DFT results

- Co2Se2ICl (Pmm2, no. 25): r2SCAN+rVV10 formation energy -0.4 eV/atom
- Mg2CdBi2 (P3m1): r2SCAN+rVV10 formation energy -0.2 eV/atom
- Ge3P4 (P-43m, no. 215): r2SCANh formation energy 0.0 eV/atom
- Hf3Co2Si3 (Cmcm): r²SCAN formation energy -0.8 eV/atom